Simulation summary

monoclinic HfO₂ (1̄11) surface after fluorination (18.3 × 10¹⁴ F atoms/cm²), N atom (bonded to 2 C and Hf, and to Hf of the surface) of intact adsorbed Hf(NEtMe)4, coverage 0.76 per nm² by r²SCAN ΔSCF on r²SCAN+rVV10 geometries (remark: not checked against measurements; the surface is metastable, as it has a lower form; a bond of the surface opens) → N 1s binding energy shift vs. N bound to 2 C and Hf in gaseous TEMAH 2.31 eV, initial-state component of the N 1s XPS chemical shift relative to nitrogen bonded to 2 C and Hf in gaseous tetrakis(ethylmethylamido)hafnium 3.11 eV, final-state term ΔE_final of the N 1s binding-energy shift from N with 2 C and one Hf as nearest neighbours in Hf(NEtMe)4 vapour -0.80 eV
reaction Mo(N(CH3)2)2* → Mo(CH3NCH2)(N(CH3)2)* + H* on Mo/Si-terminated tetragonal MoSi2(110) by rev-vdW-DF2 (remark: this method missed its lab check; the barrier may be too low, as DFT didn't follow the whole path) → forward activation barrier from the adsorbed reactant 0.63 eV